tetragonal OsVW6 (I4/mmm) | DFT-r2SCAN | volume per atom 15.4 A^3/atom
hexagonal AlLaPt (P63/mmc) | DFT-r2SCAN | volume per atom 23.4 A^3/atom